Computed values

EAM (force field) run on Al4MoTi (P2/m, monoclinic), (100) facet, 6.1 Å slab finished: surface energy = 1.47 J/m2
PET-OMAD-S (machine-learned potential) run on AlLuN3Sc (Imm2, orthorhombic), (010) facet, 4.5 Å slab finished: surface energy = 0.91 J/m2
DFT (LDA) run on HgSSeZn (R3m, rhombohedral), (11-20) facet, 4.1 Å slab finished: surface energy = 0.46 J/m2
SCAN run on β-trisilicon tetranitride, (0001) facet, 7.3 Å slab (remark: doubtful: it includes the strain energy of another functional's geometry) finished: surface energy = 3.06 J/m2 [measured: Si3N4 (phase not stated): mean surface energy = 1.8 J/m² (clean powder)]
PW91 run on SnSb (P4/mmm), (100) surface, 9.3 Å film finished: surface energy = 0.34 J/m2
DFT-PBEsol run on Ba3In2O6 (I4/mmm, tetragonal), (101) facet, 4.1 Å slab finished: surface energy = 0.71 J/m2
SevenNet-0 (machine-learned potential) run on LaRhSi3 (I4mm, tetragonal), (100) facet, 10.6 Å slab finished: surface energy = 0.95 J/m2
MACE-MPA-0 (machine-learned potential) run on Al4As5Ga (Imm2, orthorhombic), (100) facet, 8.0 Å slab finished: surface energy = 0.63 J/m2
PET-OMat-S (machine-learned potential) run on GaMgN (P4/nmm, tetragonal), (100) facet, 4.8 Å slab finished: surface energy = 1.24 J/m2
DFT (LDA) run on PdPtSi (I-4m2, tetragonal), (100) facet, 12.1 Å slab (remark: doubtful: it includes the strain energy of another functional's geometry) finished: surface energy = 1.58 J/m2
SCAN run on Sc2InN3 (P-3m1), (10-10) surface, 11.1 Å film (remark: doubtful: it includes the strain energy of another functional's geometry) finished: surface energy = 3.05 J/m2
DFT-r2SCAN run on GaAlAs2 (Pmn21), (100) surface, 8.1 Å film (remark: doubtful: it includes the strain energy of another functional's geometry) finished: surface energy = 0.69 J/m2
DFT-PBEsol run on BaGaLiP2 (I-4m2, tetragonal), (100) facet, 6.0 Å slab finished: surface energy = 1.06 J/m2
MACE-MPA-0 (machine-learned potential) run on InNaSe2 (R-3m, rhombohedral), (11-20) facet, 5.9 Å slab finished: surface energy = 0.41 J/m2
DFT-PBE run on bismuth antimonide (P21/m, monoclinic), (010) facet, 13.4 Å slab finished: surface energy = 0.36 J/m2
DFT-PBEsol run on Sr2HfRuO6 (I4/m), (100) surface, 5.6 Å film finished: surface energy = 1.30 J/m2
DFT-PBEsol run on LiFeAs (P4/nmm), (100) surface, 5.6 Å film (remark: doubtful) finished: surface energy = 1.58 J/m2
PET-OMat-S (machine-learned potential) run on MoNbPd2Si2 (Pmn21, orthorhombic), (100) facet, 5.6 Å slab finished: surface energy = 2.15 J/m2
Stillinger-Weber (force field) run on CdHgSSe (P3m1, trigonal), (11-20) facet, 8.6 Å slab finished: surface energy = 0.70 J/m2
BLYP run on ScCoTeSe (P3m1), (11-20) surface, 7.4 Å film (remark: doubtful: it includes the strain energy of another functional's geometry) finished: surface energy = 0.17 J/m2
DFT-PBE run on wurtzite HgSe (P63mc), (11-20) surface, 4.3 Å film (remark: doubtful: it includes the strain energy of another functional's geometry) finished: surface energy = 0.06 J/m2
DFT-r2SCAN run on wilkmanite (trinickel tetraselenide), (001) facet, 5.3 Å slab finished: surface energy = 0.71 J/m2
DFT-PBE run on NbO4W (Cmmm, orthorhombic), (010) facet, 3.6 Å slab finished: surface energy = 1.23 J/m2
MS2 run on Ag2NiSn (P4/nmm, tetragonal), (100) facet, 8.4 Å slab (remark: doubtful: it includes the strain energy of another functional's geometry) finished: surface energy = 1.18 J/m2
DFT-PBE run on NaNbSSe (P-6m2, hexagonal), (11-20) facet, 8.5 Å slab (remark: doubtful: it includes the strain energy of another functional's geometry) finished: surface energy = 1.10 J/m2
PET-OMat-S (machine-learned potential) run on C54 TiSi2 (Fddd), (100) surface, 3.6 Å film finished: surface energy = 1.88 J/m2
PET-OMat-S (machine-learned potential) run on cadmium(II) selenide (Fm-3m, cubic), (001) facet, 17.2 Å slab finished: surface energy = 0.22 J/m2
DFT-PBE run on trigonal tellurium, (10-11) facet, 11.6 Å slab finished: surface energy = 0.46 J/m2
MACE-MPA-0 (machine-learned potential) run on C2NbTa (R-3m, rhombohedral), (11-20) facet, 9.5 Å slab finished: surface energy = 2.58 J/m2
AM05 run on WAs (I41md), (110) surface, 4.7 Å film (remark: doubtful: it includes the strain energy of another functional's geometry) finished: surface energy = 1.13 J/m2
DFT-PBEsol run on Pb3SeTe2 (P-3m1, trigonal), (10-10) facet, 3.9 Å slab finished: surface energy = 0.54 J/m2
PET-MAD-S 1.6 (machine-learned potential) run on gray antimony (Sb), (11-20) facet, 10.8 Å slab finished: surface energy = 0.63 J/m2